Calculated properties

crystal & system & theory & remark & result \\
\hline
bare m-HfO$_{2}$(001) surface & surface Hf atom (bonded to 5 O, and to F of the adsorbate; 0.9 Å below the adsorbate-free surface's top heavy atom; one of 3 alike) beside reacted ClF3 (split into ClF (on O) and 2 × F (on Hf)), coverage 0.95 per nm² & r2SCAN ΔSCF on r2SCAN+rVV10 geometries & its lab check passed, but had no case like this; the surface is metastable, as it has a lower form; other products may be lower; less sure for a transition metal in a compound & binding energy offset of the hafnium 4f7/2 photoemission peak from the substrate's own peak 0.17 eV; initial-state Hf 4f7/2 chemical shift referenced to the substrate signal 0.00 eV; final-state contribution to the Hf 4f7/2 core-level shift relative to the substrate peak 0.17 eV \\
AlN(10-10), with one OH on each top Al and one H on each top N & Hf atom (bonded to 4 N, and to O of the surface) of intact adsorbed Hf(NMe2)4, coverage 1.08 per nm² & r2SCAN ΔSCF on r2SCAN+rVV10 geometries & not checked against measurements; the surface is metastable, as it has a lower form; at best metastable, as a reacted form is lower; less sure for a transition metal in a compound & Hf 4f7/2 CLS (reference: Hf bonded to 4 N in gas-phase TDMAHf) -0.74 eV; initial-state contribution to the Hf 4f7/2 core-level shift relative to Hf bonded to 4 N in gaseous Hf(NMe2)4 0.11 eV; final-state (screening) contribution to the Hf 4f7/2 core-level shift relative to Hf bonded to 4 N in gaseous Hf(NMe2)4 -0.85 eV \\
hydroxylated monoclinic ZrO2(001), with 7.5 bridging OH per nm² & Hf atom (in C7H12HfNO; bonded to O, N and 5 C, and to 3 O of the surface) of the adsorbed product of the step O-Hf(C5H5)(NMe2)2* + H2O → O-Hf(C5H5)(NMe2)(OH)* + HNMe2 (earlier: HfCp(NMe2)3 binds at O-H and loses NMe2 as HNMe2), coverage 0.93 per nm² & PBEsol ΔSCF on r2SCAN+rVV10 geometries & not checked against measurements; the product may have lower forms; less sure for a transition metal in a compound & Hf 4f7/2 binding energy shift with respect to Hf coordinated by 3 N and 5 C in gas-phase CpHf(NMe2)3 0.95 eV \\
bare cubic TaN(100), distorted & Hf atom (bonded to 4 N, and to N of the surface) of intact adsorbed Hf(NEtMe)4, coverage 0.65 per nm² & r2SCAN ΔSCF on r2SCAN+rVV10 geometries & not checked against measurements; the thin slab distorts; the surface is metastable, as it has a lower form; the slab is probably too thin, so it may be 0.4 eV off; less sure for a transition metal in a compound & core-level Hf 4f7/2 binding-energy shift (relative to Hf bonded to 4 N in gaseous Hf(NEtMe)4, after adding the adsorbate-free surface's work function) -0.96 eV; initial-state part of the Hf 4f7/2 shift (relative to Hf bonded to 4 N in gaseous Hf(NEtMe)4, after adding the adsorbate-free surface's work function) 1.65 eV; final-state (screening) part of the Hf 4f7/2 shift (relative to Hf bonded to 4 N in gaseous Hf(NEtMe)4, after adding the adsorbate-free surface's work function) -2.61 eV \\
amorphous InGaZnO4 with 6.9 OH per nm² & Hf atom (in C6H16HfN2; bonded to 2 N, and to 3 O of the surface) of the adsorbed product of the step O-H* + O-Hf(NEtMe)3* → (O)2Hf(NEtMe)2* + HNEtMe (earlier: Hf(NEtMe)4 binds at O-H and loses NEtMe as HNEtMe), coverage 0.86 per nm² & r2SCAN ΔSCF on r2SCAN+rVV10 geometries & not checked against measurements; one small patch, and a learned potential made the glass; the surface is metastable, as it has a lower form; the product may have lower forms; less sure for a transition metal in a compound & shift in Hf 4f7/2 binding energy from that of Hf with 4 N nearest neighbours in Hf(NEtMe)4 vapour 0.54 eV; ΔBE_initial(Hf 4f7/2) vs. Hf bonded to 4 N in gaseous Hf(NEtMe)4 1.21 eV; core-hole screening contribution to the Hf 4f7/2 BE shift, referenced to Hf bonded to 4 N in gaseous tetrakis(ethylmethylamino)hafnium -0.67 eV \\
a-Si$_{2}$N$_{2}$O whose surface holds 1.7 NH$_{2}$, 3.4 OH and 3.4 NH per nm² & Hf atom (bonded to 4 Br, and to 2 N of the surface) of intact adsorbed HfBr4, coverage 0.85 per nm² & r2SCAN ΔSCF on r2SCAN+rVV10 geometries & not checked against measurements; one small patch, and a learned potential made the glass; the surface is metastable, as it has a lower form; less sure for a transition metal in a compound & XPS chemical shift of Hf 4f7/2 vs. Hf bonded to 4 Br in HfBr$_{4}$(g) -1.76 eV; initial-state Hf 4f7/2 chemical shift referenced to Hf bonded to 4 Br atoms in the free HfBr$_{4}$ molecule -0.89 eV; electronic relaxation part of the hafnium 4f7/2 XPS shift, referenced to Hf attached to 4 Br in HfBr$_{4}$ vapour -0.87 eV \\
bare bixbyite Y2O3(111) & Hf atom (in Cl3Hf; bonded to 3 Cl, and to 3 O of the surface) of reacted HfCl4 (split into Cl3Hf (on O and Y) and Cl (on Y)), coverage 0.52 per nm² & PBEsol ΔSCF on r2SCAN+rVV10 geometries & not checked against measurements; other products may be lower; less sure for a transition metal in a compound & XPS chemical shift of Hf 4f7/2 vs. Hf bonded to 4 Cl in HfCl$_{4}$(g) -3.32 eV \\
bare Ru(0001) & Hf atom (bonded to 4 O, and to Ru of the surface) of intact adsorbed Hf(OiPr)4, coverage 0.63 per nm² & PBEsol ΔSCF on r2SCAN+rVV10 geometries & not checked against measurements; less sure for a transition metal in a compound & core-level Hf 4f7/2 binding-energy shift (relative to Hf bonded to 4 O in gaseous Hf(OiPr)4, after adding the adsorbate-free surface's work function) -0.82 eV \\
amorphous Si$_{3}$N$_{4}$ (F: 4.3 nm⁻², NH: 4.3 nm⁻²) & Hf atom (bonded to 4 Cl, and to N of the surface) of intact adsorbed HfCl4, coverage 0.86 per nm² & r2SCAN ΔSCF on r2SCAN+rVV10 geometries & not checked against measurements; one small patch, and a learned potential made the glass; the surface is metastable, as it has a lower form; less sure for a transition metal in a compound & XPS chemical shift of Hf 4f7/2 vs. Hf bonded to 4 Cl in HfCl$_{4}$(g) -1.96 eV; initial-state Hf 4f7/2 chemical shift referenced to Hf bonded to 4 Cl atoms in the free HfCl$_{4}$ molecule -0.93 eV; electronic relaxation part of the hafnium 4f7/2 XPS shift, referenced to Hf attached to 4 Cl in HfCl$_{4}$ vapour -1.03 eV \\